Compound, Theory, Remark, Result
Ag(111) under 1.5% of biaxial compression, r²SCAN+rVV10, -, "Ag d-band center relative to EF, topmost layer -4.51 eV"
Ru(0001) with Ag in a quarter of its top layer, GGA-PBEsol, the added element's arrangement is assumed, "Ag d-band center relative to EF, topmost layer -4.25 eV; Ru d-band center relative to EF, topmost layer -1.46 eV"